formula  symmetry  case  method  result  experiment
K<sub>4</sub>SnO<sub>4</sub>(110)  P-1  -  r2SCAN  surface energy γ 0.39 J m-2  -
Sr<sub>3</sub>YO<sub>4</sub>(105)  I4/mmm  -  r2SCAN  surface energy γ 0.56 J m-2  -
AgTiO(AsO4)  Pna21  -  r²SCAN+rVV10  volume per atom 13.5 Å3/atom  -
delafossite AgRhO2  R-3m  -  SCAN  volume per atom 12.7 Å3/atom  -
In<sub>2</sub>Ga<sub>2</sub>GeSiAs<sub>4</sub>  Imm2  donors: 10, acceptors: 10, bias: 0.3  HSE06 with spin-orbit coupling, on the junction's k-mesh  computed bandgap of the junction crystal including SOC 0.87 eV  -
ICl<sub>3</sub>  Pnma  -  HSE06+D3  formation energy -0.23 eV/atom  ICl3 (P-1): formation enthalpy = -89.5 kJ/mol (298 K)
Y<sub>8</sub>Pt<sub>8</sub>O<sub>27</sub>  C2  -  r2SCAN  formation energy -2.23 eV/atom  -
Ti4CO3  Pm-3m  (100) surface  r2SCAN  surface energy γ 1.20 J m-2  -
InSbSe  P2/m  -  r²SCAN+rVV10  bulk modulus K 29 GPa  -
LuSc<sub>2</sub>Se<sub>6</sub>  P-3m1  -  r²SCAN+rVV10, for the best-conducting or the mean polarisation  ħω_p of the lowest plasmon (most conductive polarisation or polarisation average) 0.75 eV  -
LaZn2Si2  I4/mmm  -  r2SCAN  computed E<sub>gap</sub> 0.00 eV  -
NiPdO<sub>3</sub>  R-3  -  Meep, on r²SCAN+U with the gap of HSE06  wire-grid extinction ratio (ER) at λ = 248 nm 32.5 dB; transmission of the wire grid at 248 nm 44 %  -